Calculated properties

Task: estimate the HSE06 result for a Ga dangling bond (backed by three N) with added H near the interface of Al2O3 on Al0.25Ga0.75N(0001) (0.8 Å inside Al0.25Ga0.75N from interface 1, Al2O3/Al0.25Ga0.75N on the (0001) Ga face) (remark: one site in one model; shallow levels aren't counted; a lower structure may be missing; the passivant doesn't stay bonded at the defect; the defect moves or rebonds away from this site).
Answer: most stable defect charge state with the Fermi energy at the valence-band maximum of Al0.25Ga0.75N 2 e and stable defect charge state at EF = EC of Al0.25Ga0.75N 0.00 e